Calculations on the (100) surface of ZrPd2Au (I4/mmm) (4.0 Å film) with PET-MAD-S 1.6 (machine-learned potential) yield a surface energy σ of 1.79 J m⁻².
Calculations on a (100)-oriented surface of Na4TlI5 (Immm) (9.1 Å film) with r²SCAN yield an electron affinity (EA) of 1.91 eV.
With r²SCAN, we obtain for a neutral potassium vacancy defect in K2NaInP2 (C2/c) (24-atom cell, from the pure elements) (remark: doubtful: it includes the strain energy of another functional's geometry) a formation enthalpy of 2.04 eV.
With GGA-PBEsol, we obtain for a thin (001)-oriented layer of Ta4Au (about 11 Å thick ({110} on the underlying cubic axes), with Mo for the outermost Ta) a mean distance to the closest neighbouring atom of 2.685 Å, a thickness d from the bottommost to the topmost atom of 8.565 Å and a distance from a substituent to the closest unsubstituted atom of the slab of 2.649 Å.
Calculations on a neutral cobalt vacancy defect (site 1 of 3) in NbWMoCo5 (Amm2) (32-atom cell) with GGA-PBEsol yield an electronic DOS in a window of about ±0.4 eV centered on the Fermi energy of 1.076 states/eV per atom, a net spin magnetic moment per cell of 0.000 Bohr magnetons and a largest local magnetic moment (spin contribution) of 0.000 Bohr magnetons.
Calculations on the (100) surface of MgZn2S2Te (Imm2) (4.0 Å film) with LDA yield a calculated Eg^dir of 2.279 eV.
Calculations on neutral bromine on the calcium site in KCaBr3 (R-3) (30-atom cell) with r²SCAN yield a mean outward relaxation of the nearest neighbours around the defect of 0.129 Å and a maximum change in position of a host atom of 0.201 Å.
With SevenNet-0 (machine-learned potential), we obtain for Fe4GaAl5 (P4/mmm) (remark: doubtful: it relaxed to a cell whose proportions differ from the given one's by over 8%) an E_form of -0.33 eV atom⁻¹.